{"formula": "cubic BAs", "xc": "r2SCAN+rVV10", "calculated band gap [eV]": 1.33, "experimental value": "band gap 1.82 eV (zincblende)"}
{"formula": "fluorite-type NiSi₂(110)", "case": "sites: 2", "xc": "RPA, on RPBE's structures", "adsorption energy of CO in the RPA [eV]": -0.91}
{"formula": "BeAl₂O₄", "sg": "No. 227", "xc": "HSEsol", "calculated least direct gap [eV]": 8.80, "density [g/cm³]": 3.78, "energy above competing phases [meV/atom]": 53, "experimental value": "BeAl2O4 (chrysoberyl, Pnma): band gap 9.0 eV (single crystal), density 3.65 g/cm³"}
{"formula": "PbCdTeO₆", "sg": "No. 149", "xc": "G₀W₀@r2SCAN", "calculated band gap by G0W0 [eV]": 2.44}
{"formula": "chalcopyrite CuInTe₂(110)", "xc": "DFT (r2SCAN)", "surface energy [J/m²]": 0.35}
{"formula": "AgGaAl₂C(011̄8)", "sg": "No. 166", "xc": "DFT (r2SCAN)", "surface energy [J/m²]": 0.95}
{"formula": "InAlBr6", "sg": "R3", "xc": "hybrid DFT (HSE06)", "calculated least direct gap [eV]": 4.15, "calculated band gap with spin-orbit coupling [eV]": 3.95}
{"formula": "Mg₂BeB₅(0001)", "sg": "No. 166", "case": "slab: large", "xc": "RPBE", "adsorption energy of OH by RPBE [eV]": -1.63}
{"formula": "Cu₂CdSi₃Se₈", "sg": "No. 82", "xc": "DFT (r2SCAN)", "formation energy [eV per atom]": -0.45}
{"formula": "Ba₄(CN₂)₂N", "sg": "No. 12", "xc": "hybrid DFT (HSE06)", "calculated band gap [eV]": 0.00}
{"formula": "Mn₃Fe₂", "sg": "No. 166", "xc": "DFT (r2SCAN)", "bulk modulus [GPa]": 100}
{"formula": "LiTlIn₂Se₄", "sg": "No. 166", "xc": "r2SCAN+rVV10", "density [g/cm³]": 6.56, "energy above competing phases [meV/atom]": 26, "cohesive energy [eV/atom]": 3.33}
{"formula": "Ta5N6", "sg": "C2/m", "case": "(131) surface", "xc": "DFT (r2SCAN)", "work function [eV]": 3.03}
{"formula": "YScSiS", "sg": "No. 63", "xc": "DFT (r2SCAN)", "formation energy [eV per atom]": -1.59}
{"formula": "Zn2GeO4", "sg": "P4122", "xc": "r2SCAN+rVV10", "formation energy [eV per atom]": -1.81}
{"formula": "YNi₄Sb₂", "sg": "No. 140", "case": "C interstitial (Cᵢ)", "xc": "DFT (r2SCAN)", "binding energy of one added C atom [eV]": -1.53, "volume that one added C atom takes up [Å³]": 17.8, "change of the cell's net moment with one C atom added [μB]": 0.00}